crystal; space group; theory; theoretical band-gap energy [eV]
AgCdGaTe3; No. 122; HSE06; 1.15